* Mg2ZnWO6 [R3], Ca replacing Mg (CaMg) (site 2 of 2), 1/8 substitution: N12 calculated maximum gap around the Fermi energy 3.056 eV, calculated occupied-unoccupied gap 3.056 eV